DFT results

At the r²SCAN + T-matrix and Boltzmann transport level, Hf on C's site in 3C-SiC in F-43m (neutral, Hf relaxed off the site, like an interstitial beside a vacancy, 1e20 defects/cm³) (remark: this method missed its lab check) shows a mean rate of pure mass-difference scattering of phonons by defects at 2 THz of 3.7 ns⁻¹, a mean rate of pure mass-difference scattering of phonons by defects at 3 THz of 44 ns⁻¹, a mean rate of pure mass-difference scattering of phonons by defects at 4 THz of 650 ns⁻¹, a mean rate of pure mass-difference scattering of phonons by defects at 6 THz of 150 ns⁻¹, a mean rate of pure mass-difference scattering of phonons by defects at 8 THz of 67 ns⁻¹ and a mean rate of pure mass-difference scattering of phonons by defects at 12 THz of 78 ns⁻¹. At the r²SCAN + T-matrix and Boltzmann transport level, a Ta substitutional on Ga in monoclinic gallium(III) oxide (1×10²⁰ defects per cm³ on octahedral gallium sites, each of charge +2, ignoring scattering by free electrons and holes) (remark: this method missed its lab check on dopants that give free carriers; the longest shear waves are probably too slow) shows a mean rate of pure mass-difference scattering of phonons by defects at 1 THz of 0.24 ns⁻¹.